Simulation summary

We ran transition-state theory on HSE06-D3(BJ)//r2SCAN+rVV10 on triethylaluminium adsorbed on a full inhibitor layer of (dimethylamino)trimethylsilane (bound by SiMe3(NMe2) + H* → SiC3H9* + C2H7N; 0.7 per nm²) on methylated a-SiO₂ slab modeling SiOCH, bearing 2.8 Si-CH₃ groups and 1.4 OH groups per nm² (cell footprint 1.45 nm², gas pressure set to 10 Pa) (remark: not checked against measurements; one patch of a glass that a learned potential made; the slab may have a lower form; with estimated vibrations) and found that its log10 of the fractional coverage of physisorbed or chemisorbed intact molecules in equilibrium with the gas at 250 °C, not counting reactions is -7.7. We ran transition-state theory on optB88-vdW//r2SCAN+rVV10 on dicarbonyl(methylcyclopentadienyl)(nitrosyl)molybdenum adsorbed on a full inhibitor layer of acetylacetone (enol) (bound by Hacac + NH2* → C5H7O2* + NH3; 3.4 per nm²) on amorphous Si₃N₄ with 4.3 NH₂ and 4.3 NH per 100 Å² of surface (cell footprint 1.16 nm², gas pressure set to 10 Pa) (remark: not checked against measurements; one patch of a glass that a learned potential made; the slab has a lower form; with estimated vibrations) and found that its log10 of the fractional coverage of physisorbed or chemisorbed intact molecules in equilibrium with the gas at 250 °C, not counting reactions is -6.9.